## alpha-quartz silica, complex formed by F incorporated on the O sublattice and Sn incorporated on the Si sublattice, charge 0, spin 1/2, about C1 symmetry, nucleus: O with 1 Si at 1.59 Å and 1 Sn at 1.97 Å, 1.97 Å from the atom with the most spin
HSE06 results
oxygen-17 hyperfine interaction tensor eigenvalue closest to zero: -31.9 MHz
¹⁷O principal hyperfine coupling constant (middle by magnitude): -32.4 MHz
largest-magnitude principal value of the ¹⁷O hyperfine tensor: -82.6 MHz
core correction A_1c to the ¹⁷O Fermi-contact hyperfine coupling: 13.0 MHz

## IGZO (P2/m, monoclinic), complex formed by the H interstitial and interstitial O, Ga and Zn ordered in rows, charge 0, spin 1/2, about C1 symmetry, nucleus: O with 1 Ga at 1.82 Å and 2 Zn at 2.05 to 2.20 Å, with the most spin
HSE06 results
remark: this charge is never the stable one
oxygen-17 hyperfine interaction tensor eigenvalue closest to zero: 67.6 MHz
¹⁷O principal hyperfine coupling constant (middle by magnitude): 68.0 MHz
largest-magnitude principal value of the ¹⁷O hyperfine tensor: -258 MHz
core correction A_1c to the ¹⁷O Fermi-contact hyperfine coupling: 94.0 MHz

## monoclinic zirconia (P21/c, monoclinic), La incorporated on the Zr sublattice, charge 0, spin 1/2, about C1 symmetry, nucleus: O with 2 Zr at 2.05 to 2.12 Å, 1 O at 2.10 Å and 1 La at 2.37 Å, with the most spin
HSE06 results
remark: a lower, rearranged state exists
oxygen-17 hyperfine interaction tensor eigenvalue closest to zero: 23.2 MHz
¹⁷O principal hyperfine coupling constant (middle by magnitude): 24.7 MHz
largest-magnitude principal value of the ¹⁷O hyperfine tensor: -218 MHz
core correction A_1c to the ¹⁷O Fermi-contact hyperfine coupling: 69.6 MHz

## baddeleyite-type hafnium oxide, Cr incorporated on the Hf sublattice, charge 0, spin 1, about C1 symmetry, nucleus: O with 1 Cr at 1.81 Å and 2 Hf at 2.21 to 2.23 Å, 1.81 Å from the atom with the most spin
HSE06 results
oxygen-17 hyperfine interaction tensor eigenvalue closest to zero: -6.52 MHz
¹⁷O principal hyperfine coupling constant (middle by magnitude): 8.79 MHz
largest-magnitude principal value of the ¹⁷O hyperfine tensor: 17.6 MHz
core correction A_1c to the ¹⁷O Fermi-contact hyperfine coupling: -4.85 MHz

## sapphire (alumina), complex formed by Ge incorporated on the Al sublattice and a vacant O site, charge 0, spin 1/2, about C1 symmetry, nucleus: O with 3 Al at 1.82 to 1.93 Å and 1 Ge at 2.05 Å, 2.05 Å from the atom with the most spin
HSE06 results
oxygen-17 hyperfine interaction tensor eigenvalue closest to zero: -79.3 MHz
¹⁷O principal hyperfine coupling constant (middle by magnitude): -79.4 MHz
largest-magnitude principal value of the ¹⁷O hyperfine tensor: -116 MHz
core correction A_1c to the ¹⁷O Fermi-contact hyperfine coupling: 8.56 MHz

## wurtzite ZnO (P63mc), Ag on Zn's site, charge +1, spin 1, about Cs symmetry, nucleus: O with 3 Zn at 2.02 Å and 1 Ag at 2.13 Å, 2.13 Å from the atom with the most spin, mean of 2 alike
HSE06 results
oxygen-17 hyperfine interaction tensor eigenvalue closest to zero: 4.09 MHz
¹⁷O principal hyperfine coupling constant (middle by magnitude): 7.03 MHz
largest-magnitude principal value of the ¹⁷O hyperfine tensor: -89.4 MHz
core correction A_1c to the ¹⁷O Fermi-contact hyperfine coupling: 28.6 MHz